Within PBE, trigonal scandium aluminum nitride (ScAlN2) (No. 156) (under 4 GPa) is found to have a V/N of 12.3 Å³ per atom.
cubic Mo-Rh compound Mo2Rh (No. 225) was studied in PBEsol, where its DOS near EF (about ±0.2 eV) equals 1.124 states/eV per atom and its average electron speed at the Fermi level equals 3.738 10⁵ m/s.